At the DFT-r2SCAN level, HfTiRu2 (P4/mmm) shows a number of 5d electrons per hafnium atom in filled states of 2.9, an occupied Hf 5d band center relative to the Fermi level of -3.15 eV, a number of 3d electrons per titanium atom in filled states of 2.7, an occupied Ti 3d band center relative to the Fermi level of -2.73 eV, a number of 4d electrons per ruthenium atom in filled states of 7.4 and an occupied Ru 4d band center relative to the Fermi level of -2.98 eV.